DFT results

According to HSE, MoWSiGe3 in Cm, monoclinic (+0.5% [100] uniaxial strain) has a computed band gap of 0.00 eV.
At the DD-r²SCANH level, GePtO4 in P2/m (remark: doubtful: the step to a band edge, which was taken from another method's bands, may not hold here) shows a computed band gap of 0.93 eV.
According to GGA-PBEsol, MgAg2SiS4 in I-42m has a formation energy from the elements of -0.65 eV atom⁻¹.
According to GGA-PBEsol, Sr3AsFBr2 in P4/mmm, tetragonal has a harmonic average of the effective mass of holes over crystal directions of 0.369 m0, a Voigt–Reuss–Hill shear modulus of 21.66 GPa, a Hill-averaged Young's modulus of 53.62 GPa, a C11 of 86.02 GPa and a C12 of 12.06 GPa.
According to PET-OMat-S (machine-learned potential), MoNi3 in Pm-3n (remark: without LO-TO splitting) has an ω_max(Γ) of 391 1/cm.
At the revM06 level, CaZrHf2O7 (calcium zirconium hafnium oxide) in C2, monoclinic (+1% isotropic strain within the (001) plane) shows a computed band gap of 7.66 eV.
At the QSGW level, 1T-hafnium disulfide (under uniaxial strain of -4.5% in the [11-20] direction, other dimensions fixed) shows a computed min. direct gap of 2.764 eV.
As measured, unstrained LiNbO3 (R3c) has a smallest direct gap of 3.8 eV (single crystal, optical absorption). According to HSE, ferroelectric lithium niobate in R3c, rhombohedral (ε_biax = +2% in the (0001) plane, all other strains zero) has a computed min. direct gap of 5.023 eV.